Calculated properties

HSE06 predicts that the (010) face of AgIn2Te3I (space group Cm) (thickness t = 8.9 Å) has a calculated energy band gap of 1.41 eV.